formula & space group & method & result \\
\hline
Al3 As1 Se3 & Cm, No. 8 & r²SCAN+rVV10 & B/G ratio 1.66; longitudinal sound velocity v_L 4.69 km/s; transverse elastic wave velocity v_t 2.71 km/s; mean acoustic wave velocity 3.01 km/s; Debye temperature θ_D 310 K; κ_L,min 0.67 W/(m K) \\
Br3 Cl3 Na8 O1 & R-3m, No. 166 & r²SCAN+rVV10 shifted to the HSE06 gap & refractive index perpendicular to the c axis at 589 nm 1.59; index of refraction for c-polarized light (589 nm) 1.60 \\
Gd1 I4 & C2/m, No. 12 & r²SCAN+rVV10 & Gd-site μ_spin magnitude (incl. SOC) 6.98 μB \\
Ni2 Ru1 Y4 & C2/m, No. 12 & r2SCAN & Ru NQCC (absolute value) 88.0 MHz; highest pure quadrupole resonance frequency of ruthenium 24.0 MHz \\